| formula | space group | case | functional | remark | result |
|---|---|---|---|---|---|
| (11-20) CaCuSb surface | P63/mmc, no. 194 | 8.8 Å thick film | HLE17 | - | calculated minimum direct energy gap 1.301 eV |
| CaCdMg2SeTe3 | Immm, no. 71 | - | PET-MAD-S 1.6 (machine-learned potential) | - | atomic volume 27.1 Å³/atom |
| Mn2Ge | P-62m | (10-10) surface, 16.7 Å film | MACE-MPA-0 (machine-learned potential) | - | surface energy σ 1.60 J/m2 |
| RaAg2SiSe4 | I222 | (001) surface, 12.5 Å film | HLE16 | - | VBM depth below vacuum 6.24 eV |
| RbHS | R3m | (11-20) surface, 15.5 Å film | r2SCAN+D3(BJ) | - | VBM depth below vacuum 4.85 eV |
| Cd2OS | Pnma | neutral S vacancy, 32-atom cell | DD-r2SCANH | - | calculated maximum gap around the Fermi energy 1.181 eV; calculated highest occupied to lowest unoccupied eigenvalue gap 1.181 eV |
| AlN2Sc | P3m1, no. 156 | Sn_Al center (site 1 of 2), 1-in-8 replacement | DFT-PBEsol | - | calculated maximum gap around the Fermi energy 2.690 eV; calculated highest occupied to lowest unoccupied eigenvalue gap 0.000 eV |
| (001) CuTe8V4 surface | F-43m, no. 216 | 16.1 Å thick film | DFT-PBEsol | - | surface energy σ 0.45 J/m2 |
| zircon-type yttrium orthovanadate | - | Ge_V center, 1-in-6 replacement | DFT (r2SCAN) | - | net spin magnetic moment per cell 1.001 μ_B; maximum site-projected spin moment 0.170 μ_B |
| (11-20) RaS3Sr2 surface | P-3m1, no. 164 | 8.7 Å thick film | DFT (r2SCAN) | - | calculated minimum direct energy gap 2.624 eV |
| CoIrMo2 | P4/mmm, no. 123 | - | BEEF-vdW | - | density of electronic states g(E) within roughly 0.4 eV on either side of the Fermi level 0.806 states/eV per atom |
| Ga3In4SeTe6 | P-1, no. 2 | Se_In^{0} center (next to 1 Se and 5 Te), 28-atom simulation cell | DFT (r2SCAN) | - | density of electronic states g(E) within roughly 0.4 eV on either side of the Fermi level 0.378 states/eV per atom |
| (100) CoNi5Rh4 surface | C2/m, no. 12 | 19.1 Å thick film | hybrid DFT (HSE06) | doubtful: it includes the strain energy of another functional's geometry | surface energy σ 1.70 J/m2 |
| HfMo3V8 | P3m1, no. 156 | v_Mo^{0} center (next to 4 Mo and 12 V), 36-atom simulation cell | DFT-PBEsol | - | density of electronic states g(E) within roughly 0.4 eV on either side of the Fermi level 1.069 states/eV per atom |
| CdHg3S2Te2 | R3m, no. 160 | V_Cd^{0} center, 32-atom simulation cell | DFT (r2SCAN) | - | mean radial shift ⟨Δr⟩ of the defect's first neighbours (negative if inward) -0.313 angstrom; maximum host-atom displacement 0.325 angstrom |
| VCo2Ni3 | Cm | - | DFT-PBEsol | doubtful | formation energy from the elements -0.11 eV/atom |
| (001) CoIr surface | I41/amd, no. 141 | 3.7 Å thick film | hybrid DFT (HSE06) | doubtful: it includes the strain energy of another functional's geometry | surface energy σ 2.31 J/m2 |
| Rh3Se8 | R-3, no. 148 | Ni_Rh center, 1-in-9 replacement | DFT (r2SCAN) | - | lattice parameter a 8.553 angstrom; c-axis lattice parameter 10.31 angstrom; mean dopant-site bond length (CN = 6) 2.511 angstrom; ΔV_atom/V_atom -0.234 % |
| MoPt2Cu | P4/mmm | (110) surface, 5.8 Å film | SOGGA | doubtful: it includes the strain energy of another functional's geometry | surface energy σ 2.82 J/m2 |
| ScPdP | P31m | - | HISS | doubtful: the average over energy may be far from the value at the Fermi level itself, and can even change the other way | density of electronic states g(E) within roughly 0.4 eV on either side of the Fermi level 0.100 states/eV per atom |
| Pd4Sb4Sr3 | Pmmm, no. 47 | Sb_Pd^{0} center (site 2 of 3), 33-atom supercell, elemental reference states | hybrid DFT (HSE06) | doubtful: it includes the strain energy of another functional's geometry | ΔEf 2.02 eV |
| HfNiSi | R-3m | neutral Hf-on-Ni antisite (7-fold site), 36-atom cell, from the pure elements | DFT (r2SCAN) | - | ΔEf 5.77 eV |
| Y2IrNi | P21/m | (100) surface, 15.6 Å film | DFT (LDA) | - | density of electronic states g(E) within roughly 0.2 eV on either side of the Fermi level 0.609 states/eV per atom |
| α-Sr2VO4 | I4/mmm | (100) surface, 3.8 Å film | HSE12s | - | maximum site-projected spin moment 0.830 μ_B |
| Ge2MgRu2 | I4/mmm, no. 139 | - | WC | - | density of electronic states g(E) within roughly 0.4 eV on either side of the Fermi level 0.380 states/eV per atom |
| Hf5Se4 | I4/m, no. 87 | S_Se center, 1-in-12 replacement | BEEF-vdW | doubtful: it includes the strain energy of another functional's geometry | substitution energy E_sub -0.45 eV |
| Li6S2Se | I4/mmm | (101) surface, 7.9 Å film | vdW-DF | doubtful: it includes the strain energy of another functional's geometry | surface energy σ 0.57 J/m2 |
| ZrTaCoSi2 | I-4m2 | (100) surface, 3.8 Å film | hybrid DFT (HSE06) | doubtful: it includes the strain energy of another functional's geometry | surface energy σ 2.10 J/m2 |
| ErH3O3 | P63/m | (0001) surface, 7.0 Å film | DFT-PBEsol | not the ground state | electron affinity 3.87 eV |
| (110) Cu2PdY3 surface | P4/mmm, no. 123 | 4.9 Å thick film | hybrid DFT (HSE06) | - | density of electronic states g(E) within roughly 0.2 eV on either side of the Fermi level 0.693 states/eV per atom |
| CuTa | - | (101)-cut slab, film thickness ~10 Å, {221}-oriented with respect to the parent cubic axes, Ag in place of the outermost Cu | DFT (r2SCAN) | - | density of electronic states g(E) within roughly 0.2 eV on either side of the Fermi level 0.745 states/eV per atom |
| zinc blende magnesium selenide | - | Sb_Se center, 1-in-27 replacement | TASK | - | net spin magnetic moment per cell 0.979 μ_B; maximum site-projected spin moment 0.298 μ_B |